According to DFT (PBEsol), TaRhNi₂ [I4/mmm] has a formation enthalpy of -0.4 eV per atom.